Simulation summary

## amorphous SiO₂ with 4.1 Si-CH₃ groups/nm², surface C atom (bonded to 3 H, and to F of the adsorbate; 2.6 Å below the adsorbate-free surface's top heavy atom) beside reacted F2 (split into F (on Si) and CH3F (with CH3 from the slab, with no bond to the surface)), 0.69 nm⁻² coverage
HSE06 ΔSCF on r²SCAN+rVV10 geometries results
remark: its lab check passed, but had no case like this; one small patch, and a learned potential made the glass; other products may be lower
C 1s BE (vs. E_vac of the adsorbate-free surface, one-point calibration to experiment): 291.54 eV

## bare (110)-oriented molybdenum surface, C atom (bonded to O and Ru, and to 2 Mo of the surface) of intact adsorbed RuCpEt(CO)2, 0.89 nm⁻² coverage
r²SCAN ΔSCF on r²SCAN+rVV10 geometries results
remark: its lab check passed, but had no case like this
BE(C 1s) relative to the Fermi edge with single-line experimental calibration: 284.69 eV

## Ru(0001) with a quarter monolayer of atomic oxygen adsorbed at hcp hollows in a (2×2) arrangement, C atom (bonded to O and Co, and to 3 Ru of the surface; one of 2 alike) of intact adsorbed CoCp(CO)2, 0.99 nm⁻² coverage
PBEsol ΔSCF on r²SCAN+rVV10 geometries results
remark: its lab check passed, but had no case like this
BE(C 1s) relative to the Fermi edge with single-line experimental calibration: 285.60 eV

## a-HfO₂ (6.7 OH/nm²), C atom (bonded to 2 H, C and Al; one of 3 alike) of intact adsorbed AlEt3, 0.84 nm⁻² coverage
r²SCAN ΔSCF on r²SCAN+rVV10 geometries results
remark: its lab check passed, but had no case like this; one small patch, and a learned potential made the glass
C 1s BE (vs. E_vac of the adsorbate-free surface, one-point calibration to experiment): 287.45 eV

## (0001) surface of β-Si₃N₄ with NH₂ and NH coverages of 6.0 and 6.0 nm⁻², C atom (in C4H10Al; bonded to 2 H, C and Al; one of 2 alike) of the adsorbed product of the step N-H* + AlEt3 → N-AlEt2* + C2H6, 0.67 nm⁻² coverage
PBEsol ΔSCF on r²SCAN+rVV10 geometries results
remark: its lab check passed, but had no case like this; the product may have lower forms
C 1s BE (vs. E_vac of the adsorbate-free surface, one-point calibration to experiment): 286.95 eV

## bare (110)-oriented tungsten surface, C atom (in CH3; bonded to 3 H, and to 3 W of the surface) of the adsorbed product of the step AlMe3 → AlMe2* + Me*, 0.88 nm⁻² coverage
PBEsol ΔSCF on r²SCAN+rVV10 geometries results
remark: its lab check passed, but had no case like this; the product may have lower forms
BE(C 1s) relative to the Fermi edge with single-line experimental calibration: 284.63 eV